Simulation summary

* wurtzite aluminum nitride, N_i-Y_Al, q = 0, point group Cs: RPBE at r2SCAN's lattice nitrogen–nitrogen bond distance in the defect centre 1.362 Å
* h-BN in P63/mmc, Be on B's site next to N on B's site, at the measured lattice, charge +1, Cs symmetry: HSE06 d_min(N–N) at the defect 1.286 Å, interatomic distance d_Be–N from the defect Be, averaged over 2 adjacent N atoms 1.523 Å